Simulation summary

Cs₂LiCdSb₂ [Ibam] by r2SCAN+rVV10 => worst-axis ρ0λ 391 ×10⁻¹⁶ Ω m², transport spin polarisation -27 %
EuAuIn₄ [Cmcm] by DFT-r2SCAN => CIE L* 86, CIELAB a* (+ red, − green) 1, b* 1, chroma in the CIE L*a*b* colour space 2
La₄PdPt₃ [Pmm2] by DFT-r2SCAN => optical absorption per unit volume of a small spherical particle in water between 400 and 700 nm 15 μm²/μm³, optical absorption per unit volume of a small spherical particle in water between 700 and 1350 nm 9.4 μm²/μm³
LaScAu₂ [P4/mmm] by DFT-r2SCAN (remark: metallic, and in good metals electrons carry most of the heat) => Pugh ratio (K/G) 2.87, longitudinal sound velocity 3.53 km/s, transverse speed of sound 1.72 km/s, vm 1.94 km/s, T_Debye 204 K, minimum lattice contribution to the thermal conductivity 0.49 W/m-K